First-principles data

1. bixbyite Y₂O₃, nickel on the yttrium site (Ni_Y), on the Y site with 6 O neighbours at a mean 2.28 Å, net spin 0 μB at charge +1 and 1 μB at charge 0: HSE06 hybrid DFT (remark: a lower electronic state was found; the host also self-traps holes; such energies were too low in their lab check) vertical photoionization energy (hole release from charge +1) 2.44 eV
2. HfZrO₄ (Pc), fluorine on the oxygen site (F_O), on the O site with 1 Hf + 2 Zr neighbours at a mean 2.11 Å, net spin 0 μB at charge +1 and 1 μB at charge 0, in a metastable form at charge +1: r2SCAN meta-GGA (remark: such energies were too low in their lab check) vertical photoionization energy (electron release from charge 0) 0.81 eV
3. beta-Ga₂O₃, oxygen interstitial (Oᵢ), net spin 1 μB at charge -1 and 0 μB at charge -2, in a metastable form at charge -2: DD-r2SCAN (remark: one charge is never the lowest (negative U); such values missed their lab check) vertical photoionization energy (electron release from charge -2) 3.91 eV